Calculated properties

r2SCAN+SOC run on Cs3RbF8 (Immm) finished: density of states within about 0.4 eV of the Fermi level = 0.621 states/eV per atom, energy of mixing from CsF2 and RbF2 in the I4/mmm structure = 4.539 meV/atom